r2SCAN+rVV10 run on a free-standing (010) film of 7 cation layers cut from polar orthorhombic (Pca21) Hf0.5Zr0.5O2, polar axis c, Hf and Zr in alternate planes, bare (remark: not checked against measurements) finished: avg. O bond length (O CN = 4, higher-E_vac side) = 2.26 Å, mean Bader charge on O atoms coordinated to 4 cations on the higher-vacuum-level face = -1.35 e